compound, space group, functional, remark, net magnetic moment [μB per atom]
Rb2Zn3S4, No. 72, r²SCAN, -, 0.00
RbNi4Sn5, P-6m2, PBE, -, 0.00
FeB-type HfSi, Pnma, r²SCAN, -, 0.00
ZrBi, Cmcm, r²SCAN, -, 0.00
Tl2MoS4, I-42m, r²SCAN+rVV10, -, 0.00
Ba2Sc3Rh9, No. 71, r²SCAN, -, 0.00
NbRuAs, No. 216, r²SCAN, -, 0.00
Sc, Fm-3m, PBE, -, 0.00
Ra2TeF2, I4/mmm, r²SCAN+rVV10, -, 0.00
Re2Os2Ir, No. 63, r²SCAN, -, 0.00
Sc2OsIr, Fm-3m, r²SCAN, -, 0.00
IrPtSnP, I4mm, r²SCAN, -, 0.00
HfCl, No. 166, r²SCAN+rVV10, -, 0.00
LaMg3P3, P63/mmc, r²SCAN, -, 0.00
NaBa2H5, I4mm, r²SCAN, -, 0.00
AsTeI, No. 156, r²SCAN+rVV10, -, 0.00
LaZr2W3Os3, No. 164, r²SCAN, -, 0.00
V3AlN, Cmcm, r²SCAN, -, 0.00
CsSrCu4Si2, No. 194, r²SCAN+rVV10, -, 0.00
NaLi3Cl4, No. 221, r²SCAN, -, 0.00
Mg2SnSe4, No. 82, HSE06+D3, -, 0.00
ScAlO3, No. 148, r²SCAN+rVV10, -, 0.00
TiTaWB6, No. 160, r²SCAN, -, 0.00
Ti3Ge, P-62m, r²SCAN, -, 0.00
La2S3, Pnma, r²SCAN+rVV10, -, 0.00
HoOF, No. 216, r²SCAN, 4f moments left out, 0.00
RbCeO2F, No. 123, r²SCAN+rVV10, -, 0.00
K2Cr2O7, No. 15, r²SCAN+U, -, 0.00
CsPb4LaF12, No. 65, r²SCAN, -, 0.00
Zn2P2SeS5, No. 11, HSE06+D3, -, 0.00
Na2Ge4O9, C2, r²SCAN, -, 0.00
TiPtSi, No. 62, r²SCAN, -, 0.00